Simulation summary

bare W(110), reaction Ru(EtCp)2 → C14H17Ru* + H* (by C-H scission; Ru(EtCp)2 = bis(ethylcyclopentadienyl)ruthenium) at a full inhibitor layer of ethanol (bound by EtOH → C2H5O* + ½ H2; 6.7 per nm²), 1.48 nm² cell / r2SCAN+rVV10 (remark: an unconfirmed saddle) / length of the reacting C–H bond in the transition-state structure: 1.60 Å / length of the reacting H–W bond in the transition-state structure: 2.11 Å / length of the reacting C–W bond in the transition-state structure: 2.42 Å
clean (0001) surface of ruthenium, reaction Ru(tmm)(CO)3 → C7H5O3Ru* + H* (by C-H scission; Ru(tmm)(CO)3 = tricarbonyl(trimethylenemethane)ruthenium) at a full inhibitor layer of acetylacetone (enol) (bound by Hacac → C5H7O2* + ½ H2; 2.5 per nm²), less one molecule per cell,, 1.57 nm² cell / r2SCAN+rVV10 / length of the reacting C–H bond in the transition-state structure: 1.61 Å / length of the reacting H–Ru bond in the transition-state structure: 1.64 Å / length of the reacting C–Ru bond in the transition-state structure: 2.08 Å